Calculations on monoclinic CaFeLaO6Ti in Pc (at T = 600 K) with r2SCAN+U yield a median free path (heat carriers) of 14 nm, a median speed (heat carriers) of 3.4 km/s and a median lifetime (heat carriers) of 3.9 ps.
Calculations on B6P in R-3m (at 300 K) with r2SCAN meta-GGA yield a median free path (heat carriers) of 520 nm, a median speed (heat carriers) of 8.0 km/s and a median lifetime (heat carriers) of 68 ps.
Calculations on rhombohedral magnesium manganese indium sulfide MgMnIn4S8 in R3m (at T = 600 K) with r2SCAN meta-GGA yield a median free path (heat carriers) of 63 nm, a median speed (heat carriers) of 2.8 km/s and a median lifetime (heat carriers) of 20 ps.
With r2SCAN+rVV10, we obtain for trigonal scandium sulfide Sc2S3 in P-3m1 (at T = 600 K) a median free path (heat carriers) of 16 nm, a median speed (heat carriers) of 3.2 km/s and a median lifetime (heat carriers) of 4.4 ps.